DFT results

We ran r2SCAN on β-MgCl2 (space group P-3m1) (+1.5% biaxial strain in the (0001) plane) and found that its hole effective mass mh* harmonically averaged over directions is 1.305 m_0.

We ran PBE on monoclinic PbGe₂Si₃N₈ (space group Pm, no. 6) (remark: doubtful) and found that its hole effective mass mh* harmonically averaged over directions is 1.580 m_0.

When rhombohedral ordered Mg₀.₂Zn₀.₈O (space group R3̄m, no. 166) (+2.25% shear, axes [0001] and [112̄0]) is calculated with PBE, the hole effective mass mh* harmonically averaged over directions is 1.147 m_0, the strain energy per atom is 0.916 meV atom⁻¹ and the σ_shear is 1.281 GPa.

When LiF (space group Fm-3m) (+0.8% uniaxial strain along [001]) is calculated with WC (remark: doubtful), the hole effective mass mh* harmonically averaged over directions is 2.521 m_0.

We ran vdW-DF-cx on a sheet of GaTe (remark: doubtful) and found that its hole effective mass mh* harmonically averaged over directions is 1.932 m_0.

We ran vdW-DF-cx on rhombohedral ordered CdI₁.₅Cl₀.₅ (space group R3̄m, no. 166) ((0001) plane strained biaxially by +0.8%) (remark: doubtful) and found that its hole effective mass mh* harmonically averaged over directions is 0.726 m_0.

We ran PBE+D3(BJ) on orthorhombic ordered W₀.₇₅Mo₀.₂₅Se₂ (space group Pmm2, no. 25) (under 6 GPa pressure) and found that its hole effective mass mh* harmonically averaged over directions is 0.713 m_0.

We ran PBEsol on rhombohedral ZnSiO₃ (space group R32, no. 155) (+4.5% [112̄0] uniaxial strain) and found that its hole effective mass mh* harmonically averaged over directions is 1.226 m_0, its strain energy per atom is 10.63 meV atom⁻¹ and its uniaxial stress (+ tensile, − compressive) is 8.682 GPa.

We ran revPBE on rhombohedral InAlO₃ (space group R32, no. 155) (remark: doubtful) and found that its hole effective mass mh* harmonically averaged over directions is 5.328 m_0.

When orthorhombic Cs₂Pb₂Cl₃IBr₂ (space group Pmm2, no. 25) (biaxially strained by +2% in the (001) plane, cell otherwise fixed) is calculated with PBEsol, the hole effective mass mh* harmonically averaged over directions is 0.197 m_0, the strain energy per atom is 4.642 meV atom⁻¹ and the average in-plane normal stress (+ tensile, − compressive) is 0.901 GPa.

When Pb2SnTiO6 (space group R3m) is calculated with PBEsol, the hole effective mass mh* harmonically averaged over directions is 0.737 m_0 and the relative energy vs. the P21/c polymorph is -1.33 meV atom⁻¹.

When monoclinic HgP₄ (space group P2₁/c, no. 14) is calculated with r2SCAN, the hole effective mass mh* harmonically averaged over directions is 0.314 m_0, the Hill shear modulus is 21.93 GPa, the modulus of elasticity (Hill average) is 56.50 GPa, the isotropic Poisson ratio (VRH) is 0.288 and the longitudinal wave speed cL in a polycrystal is 3.855 km/s.

We ran PBE+D3(BJ) on 24R-SiC (space group R3m, no. 160) and found that its hole effective mass mh* harmonically averaged over directions is 0.641 m_0. When SiC (6H, P63mc) is measured, the hole mass is 1 m_e (single overall value).

We ran LDA on monoclinic GeSi₂ (space group Cm, no. 8) (+0.75% [001] uniaxial strain) and found that its hole effective mass mh* harmonically averaged over directions is 0.171 m_0.

We ran PBE on monoclinic ordered AlP₀.₁₂₅As₀.₈₇₅ (space group Pm, no. 6) and found that its hole effective mass mh* harmonically averaged over directions is 0.241 m_0.

When orthorhombic ordered SnS₀.₅Se₀.₅ (space group Pmn2₁, no. 31) (uniaxial ε_[001] = +1%, ε⊥ = 0) is calculated with vdW-DF-C09, the hole effective mass mh* harmonically averaged over directions is 0.268 m_0.